{"formula": "amorphous Al2O3 with 7.2 OH per nm²", "case": "reaction [C5HF6O2]* + MoCl5 → Cl* + [C5HF6O2]MoCl4 at a full inhibitor layer of hexafluoroacetylacetone (enol) (bound by Hhfac + OH* → C5HO2F6* + H2O; 2.7 per nm²), less one molecule per cell,, 1.11 nm² cell, gas at 10 Pa", "xc": "transition-state theory on optB88-vdW//r2SCAN+rVV10", "remark": "not checked against measurements; from a constrained structure, not a true saddle; one patch of a glass that a learned potential made; the slab has a lower form; the true top may be higher; with estimated vibrations", "lg(k/s⁻¹) for the reaction starting from the adsorbed state, 400 °C": 2.8}
{"formula": "clean (0001) surface of ruthenium", "case": "reaction SiMe2(nBu)(NMe2) → SiMe2(nBu)* + NMe2* (SiMe2(nBu)(NMe2) = butyl(dimethylamino)dimethylsilane), cell footprint 1.01 nm², gas pressure set to 10 Pa", "xc": "transition-state theory on rev-vdW-DF2//r2SCAN+rVV10", "remark": "this method missed its lab check on sticking probabilities; a lower path may exist; crowded by its periodic images; with estimated vibrations", "lg(k/s⁻¹) for the reaction starting from the adsorbed state, 250 °C": 2.7}
{"formula": "amorphous SiO2 with 4.1 OH/nm²", "case": "reaction O-H* + RuCpEt(CO)2 → O-RuEt(CO)2* + CpH (RuCpEt(CO)2 = dicarbonyl(cyclopentadienyl)(ethyl)ruthenium), cell footprint 1.45 nm², gas pressure set to 10 Pa", "xc": "transition-state theory on HSE06-D3(BJ)//r2SCAN+rVV10", "remark": "r2SCAN+rVV10 missed its lab check on sticking probabilities; one patch of a glass that a learned potential made; the adsorbed and transition states count from slightly different forms of the surface; the reference surface relaxed to a lower form; the slab has a lower form; with estimated vibrations", "lg(k/s⁻¹) for the reaction starting from the adsorbed state, 250 °C": -0.9}
{"formula": "amorphous HfO2 with 6.7 OH/nm²", "case": "reaction [C2H2N3]* + Hf(NMe2)4 → NMe2* + [C2H2N3]Hf(NMe2)3* (Hf(NMe2)4 = tetrakis(dimethylamido)hafnium) at a full inhibitor layer of 1,2,4-triazole (bound by triazole + OH* → C2H2N3* + H2O; 4.2 per nm²), cell footprint 1.19 nm², gas pressure set to 10 Pa", "xc": "transition-state theory on HSE06-D3(BJ)//r2SCAN+rVV10", "remark": "not checked against measurements; an unconfirmed saddle; one patch of a glass that a learned potential made; with estimated vibrations", "lg(k/s⁻¹) for the reaction starting from the adsorbed state, 250 °C": 0.5}
{"formula": "pristine TiN(100)", "case": "reaction HfCp(NMe2)3 → C11H22HfN3* + H* (by C-H scission, with the H going to the surface's N; HfCp(NMe2)3 = (cyclopentadienyl)tris(dimethylamido)hafnium), cell footprint 1.16 nm², gas pressure set to 10 Pa", "xc": "transition-state theory on optB88-vdW//r2SCAN+rVV10", "remark": "r2SCAN+rVV10 missed its lab check on sticking probabilities; crowded by its periodic images; with estimated vibrations", "lg(k/s⁻¹) for the reaction starting from the adsorbed state, 250 °C": 0.4}
{"formula": "clean (110) surface of tungsten", "case": "reaction SiMe3Cl → SiMe3* + Cl* (SiMe3Cl = chlorotrimethylsilane), cell footprint 1.13 nm², gas pressure set to 10 Pa", "xc": "transition-state theory on rev-vdW-DF2//r2SCAN+rVV10", "remark": "this method missed its lab check on sticking probabilities", "lg(k/s⁻¹) for the reaction starting from the adsorbed state, 250 °C": 7.4}
{"formula": "a-Si3N4 with 4.3 NH2/nm² and 4.3 NH/nm²", "case": "reaction [C5H7O2]* + Ti(NMe2)4 → NMe2* + [C5H7O2]Ti(NMe2)3 (Ti(NMe2)4 = tetrakis(dimethylamido)titanium) at a full inhibitor layer of acetylacetone (enol) (bound by Hacac + NH2* → C5H7O2* + NH3; 3.4 per nm²), less one molecule per cell,, cell footprint 1.16 nm², gas pressure set to 10 Pa", "xc": "transition-state theory on rev-vdW-DF2//r2SCAN+rVV10", "remark": "not checked against measurements; from a constrained structure, not a true saddle; its edge-sharing tetrahedra may be unusually reactive; one patch of a glass that a learned potential made; the slab has a lower form; with estimated vibrations", "lg(k/s⁻¹) for the reaction starting from the adsorbed state, 250 °C": -25.0}
{"formula": "clean (111) surface of copper", "case": "reaction HfCp(NMe2)3 → Hf(C5H5)(NMe2)2* + NMe2* (HfCp(NMe2)3 = (cyclopentadienyl)tris(dimethylamido)hafnium) at a full inhibitor layer of pyrrole (bound by pyrrole → C4H4N* + ½ H2; 4.0 per nm²), less one molecule per cell,, cell footprint 1.48 nm², gas pressure set to 10 Pa", "xc": "transition-state theory on optB88-vdW//r2SCAN+rVV10", "remark": "not checked against measurements; a surface atom is drawn up, over an unknown barrier; from a constrained structure, not a true saddle; the inhibitors move aside, over an unknown barrier; with estimated vibrations", "lg(k/s⁻¹) for the reaction starting from the adsorbed state, 250 °C": -3.6}
{"formula": "amorphous TiO2 with 4.1 OH/nm²", "case": "reaction O-[C5H13O2Si]* + Hf(NMe2)4 → O-Hf(NMe2)3* + [C5H13O2Si]NMe2 (Hf(NMe2)4 = tetrakis(dimethylamido)hafnium) at a full inhibitor layer of trimethoxy(propyl)silane (bound by Si(nPr)(OMe)3 + H* → SiC5H13O2* + CH4O; 2.0 per nm²), cell footprint 1.46 nm², gas pressure set to 10 Pa", "xc": "transition-state theory on optB88-vdW//r2SCAN+rVV10", "remark": "not checked against measurements; from a constrained structure, not a true saddle; one patch of a glass that a learned potential made; with estimated vibrations", "lg(k/s⁻¹) for the reaction starting from the adsorbed state, 250 °C": 0.1}